Calculated properties

Pt4GeSi3 (Pm), -0.5% biaxial strain in the (010) plane by PET-OMat-S (machine-learned potential) -> cell volume per atom 15.6 Å³ per atom
AlCrO$_2$Cl$_2$ (Pmm2), +3% [010] uniaxial strain, lateral dimensions fixed by SCAN -> magnetization M 0.50 Bohr magnetons per atom